Ag2PbO2 (silver plumbite) (space group C2/c, monoclinic) was studied in hybrid DFT (HSE06), where its calculated band-gap energy equals 2.1 eV.
Within DFT (r2SCAN), CaMg4GeAs2 (space group P-3m1, trigonal) is found to have a magnetic moment of 0.0 μ_B/atom.